Simulation summary

Formula	Case	Method	Remark	Zn 1s BE shift (initial state only) vs. mean Zn BE of the defect-free film [eV]	Zn 1s BE shift (initial state only, same atom, defective minus pristine) [eV]
amorphous In-Ga-Zn oxide (In:Ga:Zn = 3:1:2)	Zn atom (bonded to 4 O; 3.04 Å from the defect) at interstitial H (charge -1; as a hydroxyl; nearest metals Zn at 2.4 Å, Zn at 2.4 Å, Zn at 2.5 Å, In at 2.8 Å and In at 2.9 Å)	DFT (r2SCAN)	not checked against measurements; a learned potential made the glass; metals trap two of the electrons, and in HSE06 such forms are almost never as stable as charge +1; without the cell's charged background, about 0.2 eV higher per unit of positive charge; with the core hole its sign may differ	-0.40	-0.16